Calculated properties

With GGA-PBEsol, we obtain for a Cl atom occupying a Se lattice site (site 1 of 2) in Cu3PSSe3 (Cm) (1 in 12) a substitutional energy of -0.3 eV.
Calculations on a Pt atom occupying a Ni lattice site in PdCo2NiGe2 (P3m1) (1 in 6) with BLYP (remark: doubtful: it includes the strain energy of another functional's geometry) yield a substitutional energy of 0.0 eV.
With N12, we obtain for a Li atom occupying a Na lattice site (site 1 of 2) in Na2MnSiO4 (Pc) (1 in 8) (remark: doubtful: it includes the strain energy of another functional's geometry) a substitutional energy of -0.3 eV.
Calculations on a Ba atom occupying a La lattice site in MgLaIr2Ge2 (P-3m1) (1 in 6) with HSE06 hybrid DFT (remark: doubtful) yield a substitutional energy of 1.5 eV.
Calculations on a Nb atom occupying a Mo lattice site (site 2 of 2) in TiMoC (R3m) (1 in 8) with MACE-MPA-0 (machine-learned potential) yield a substitutional energy of -0.3 eV.
With GGA-PBEsol, we obtain for a Ga atom occupying a Ni lattice site in HfNi2Si2 (I4/mmm) (1 in 10) a substitutional energy of 1.5 eV.
Calculations on a Cd atom occupying a Pd lattice site in TiPdAu6 (C2/m) (1 in 4) with BEEF-vdW (remark: doubtful: it includes the strain energy of another functional's geometry) yield a substitutional energy of -0.1 eV.
With GGA-PBEsol, we obtain for a Si atom occupying a C lattice site in V3GaC (Cmcm) (1 in 6) a substitutional energy of 3.5 eV.
Calculations on Mn substituting for Co in CoV (Pm-3m) (1 in 16) with r2SCAN meta-GGA (remark: doubtful) yield a substitutional energy of 0.2 eV.
Calculations on Sn substituting for Fe in Fe2Al3Si (Fd-3m) (1 in 8) with optB88-vdW (remark: doubtful: it includes the strain energy of another functional's geometry) yield a substitutional energy of 3.8 eV.
Calculations on As substituting for Te in Na3TeF (R-3m) (1 in 7) with GGA-PBEsol yield a substitutional energy of 2.6 eV.
Calculations on a Br atom occupying a S lattice site (site 1 of 4) in Ga8TeSe3S4 (Pm) (1 in 8) with HSE06+D3(BJ) (remark: doubtful: it includes the strain energy of another functional's geometry) yield a substitutional energy of 1.4 eV.
Calculations on V substituting for Cr in Cr3C2 (R-3c) (1 in 24) with mBEEF (remark: doubtful: it includes the strain energy of another functional's geometry) yield a substitutional energy of -1.4 eV.
Calculations on a Li atom occupying an In lattice site in rocksalt InSe (Fm-3m) (1 in 16) with DFT-LDA (remark: doubtful: it includes the strain energy of another functional's geometry) yield a substitutional energy of -1.6 eV.
With DFT-LDA, we obtain for C substituting for B in AlB2-type PuB2 (P6/mmm) (1 in 24) (remark: not the ground state; doubtful: it includes the strain energy of another functional's geometry) a substitutional energy of 0.2 eV.
Calculations on Rh substituting for Co in VCoPtPd (I-4m2) (1 in 8) with BEEF-vdW (remark: doubtful: it includes the strain energy of another functional's geometry) yield a substitutional energy of -0.3 eV.
Calculations on Bi substituting for Te in a sheet of Te2SeO7 (1 in 8) with mBEEF (remark: doubtful: it includes the strain energy of another functional's geometry) yield a substitutional energy of 0.9 eV.
Calculations on a Hg atom occupying a Ga lattice site in Zr2Pt2GaAl (P-6m2) (1 in 6) with PET-OMat-S (machine-learned potential) yield a substitutional energy of 1.2 eV.
Calculations on an Al atom occupying a Ge lattice site in La2Ni2GeAs (P-6m2) (1 in 4) with r2SCAN+rVV10 (remark: doubtful: it includes the strain energy of another functional's geometry) yield a substitutional energy of 1.4 eV.
With r2SCAN meta-GGA, we obtain for Zn substituting for Li in LiSrBi (P4/nmm) (1 in 8) a substitutional energy of 1.5 eV.
With HSE06 hybrid DFT, we obtain for a Zn atom occupying a Ni lattice site (site 3 of 4) in Fe3Co2Ni7 (Pm) (1 in 14) (remark: doubtful: it includes the strain energy of another functional's geometry) a substitutional energy of 0.5 eV.
With GGA-PBEsol, we obtain for a Sb atom occupying a Te lattice site (site 2 of 2) in Cd4STe3 (Pmm2) (1 in 12) (remark: doubtful) a substitutional energy of 1.5 eV.
Calculations on a Se atom occupying a S lattice site (next to 2 Mg and 2 Zn) in MgZn3S4 (Pmm2) (1 in 16) with SevenNet-l3i5 (machine-learned potential) yield a substitutional energy of 0.4 eV.
With DFT-LDA, we obtain for Bi substituting for Sn (site 1 of 2) in PbSn3Te4 (Cmmm) (1 in 12) a substitutional energy of 0.7 eV.